DFT results

Formula; Space group; Method; Result
rhombohedral CaSnF6(01-12)/orthorhombic bismuth tantalate (010); -; r2SCAN+rVV10 with HSE06 band edges; "valence-band edge of CaSnF6 above that of BiTaO4 -5.70 eV; conduction-band edge of CaSnF6 above that of BiTaO4 -1.94 eV"
Na4Sr4ZrTiO10; P4; r²SCAN; "ρ 4.29 g cm⁻³; energy above the lowest-energy combination of other phases 76 meV per atom; cohesive energy 5.28 eV atom⁻¹"